Simulation summary

Q: What does PBEsol give for the cerium iron germanide Ce2FeGe4 (Amm2, orthorhombic) (uniaxial strain ε = +2% along [100])?
A: The longest Fe bond length in the first coordination shell is 2.343 Å and the mean lateral strain ε$_{lat}$ is -0.451 %.

Q: What does PBEsol give for CaEuFe4Si4 (Cmmm)?
A: The longest Fe bond length in the first coordination shell is 2.259 Å.

Q: What does PBEsol give for orthorhombic Al$_3$Fe$_5$ (Cmmm) (uniaxial strain ∥ [001]: -0.75%)?
A: The longest Fe bond length in the first coordination shell is 2.942 Å and the mean lateral strain ε$_{lat}$ is 0.189 %.

Q: What does r2SCAN give for orthorhombic NiPt$_2$Fe$_3$Mn$_2$ (Pmm2) (at p = 6 GPa) (remark: not the ground state)?
A: The longest Fe bond length in the first coordination shell is 2.811 Å and the volume change is -3.436 %.

Q: What does PBEsol give for Fe5CoGa2 (Pbam) (-0.5% uniaxial strain along [100])?
A: The longest Fe bond length in the first coordination shell is 2.577 Å and the mean lateral strain ε$_{lat}$ is 0.184 %.

Task: estimate the r2SCAN+rVV10 result for triclinic C$_9$Fe$_3$O$_9$Te$_2$ (P$\bar{1}$) (at p = 1 GPa).
Answer: longest Fe bond length in the first coordination shell 1.781 Å and volume change -6.810 %

Q: What does PBEsol give for monoclinic Ni$_8$Co$_4$Fe (C2/m) (at p = 4 GPa)?
A: The longest Fe bond length in the first coordination shell is 2.447 Å and the volume change is -1.634 %.

Q: What does PBEsol give for monoclinic Pt$_5$Fe (C2/m) ((100) plane strained biaxially by +1%)?
A: The longest Fe bond length in the first coordination shell is 2.767 Å and the relative change in the (100) interplanar spacing is -1.290 %.

Task: estimate the PBEsol result for monoclinic Mn$_2$CoFe$_3$ (C2/m) ((001) plane strained biaxially by -0.8%) (remark: doubtful).
Answer: longest Fe bond length in the first coordination shell 2.470 Å and relative change in the (001) interplanar spacing 0.577 %

Q: What does r2SCAN give for orthorhombic Ga$_2$Al$_2$CoFe$_2$ (Fmmm) ((001) plane strained biaxially by -1.5%)?
A: The longest Fe bond length in the first coordination shell is 2.447 Å and the relative change in the (001) interplanar spacing is 0.871 %.

Task: estimate the r2SCAN result for NiFe3O6 (Cmmm) (-4.5% uniaxial strain along [001]).
Answer: longest Fe bond length in the first coordination shell 1.920 Å and mean lateral strain ε$_{lat}$ 1.248 %

Q: What does r2SCAN give for Rh2O3(II)-type iron(III) oxide?
A: The longest Fe bond length in the first coordination shell is 2.159 Å.

Task: estimate the r2SCAN+rVV10 result for triclinic FeGe$_2$F$_6$ (P$\bar{1}$).
Answer: longest Fe bond length in the first coordination shell 2.086 Å

Task: estimate the PBEsol result for monoclinic Fe$_6$Mn (C2/m) (uniaxial strain ∥ [010]: +1%) (remark: not the ground state; doubtful).
Answer: longest Fe bond length in the first coordination shell 2.436 Å and mean lateral strain ε$_{lat}$ -0.243 %